Simulation summary

a-InGaZnO4, Zn atom (bonded to 4 O; 3.07 Å from the defect) at interstitial H (charge -1; as a hydroxyl; nearest metals Ga at 2.4 Å, Ga at 2.4 Å, Zn at 2.6 Å, Zn at 3.1 Å and Zn at 3.1 Å) by LAK on r2SCAN geometries (remark: such values missed their lab check; a learned potential made the glass; metals trap two of the electrons, and in HSE06 such forms are almost never as stable as charge +1; includes a lasting rearrangement of the glass) => ⁶⁷Zn quadrupolar coupling constant C_Q 33.9 MHz